Computed values

| Formula | Case | Functional | Longest fluorine-silicon bond length in the adsorbate [Å] |
|---|---|---|---|
| SiF4(ads) on Si-precovered Mo(110) with an Si areal density of 14.3 × 10^14 cm⁻² | 1.12 nm² cell | rev-vdW-DF2 | 1.58 |